the step with initial state cyclo[C(C(C)(CH<sub>3</sub>))CHCHC(CO)CHCH]* and final state cyclo[C(C(C)(CH<sub>2</sub>))CHCHC(CO)CHCH]* + H* on Ru (10-11) was studied in harmonic transition-state theory on r²SCAN+rVV10//rev-vdW-DF2 (remark: the same calculation in rev-vdW-DF2 missed its lab check on barriers), where its log10(k<sub>f</sub>/s⁻¹) at 200 °C equals 7.4, its log10(k<sub>f</sub>/s⁻¹) at 300 °C equals 8.4, its log10(k<sub>f</sub>/s⁻¹) at 400 °C equals 9.1 and its log10 of the site-normalized backward rate constant in s⁻¹ at unit coverages, 300 °C equals 3.4.

Within harmonic transition-state theory on optB88-vdW//rev-vdW-DF2, Mo(C<sub>6</sub>H<sub>6</sub>)(CO)(ads) → Mo(CO)(ads) + C<sub>6</sub>H<sub>6</sub>(ads) on Mo(110) (remark: the same calculation in rev-vdW-DF2 missed its lab check on barriers; close to its periodic image, so may depend on the cell's size) is found to have a log10(k<sub>f</sub>/s⁻¹) at 200 °C of 5.9, a log10(k<sub>f</sub>/s⁻¹) at 300 °C of 7.2, a log10(k<sub>f</sub>/s⁻¹) at 400 °C of 8.1 and a log10 of the site-normalized backward rate constant in s⁻¹ at unit coverages, 300 °C of 10.0.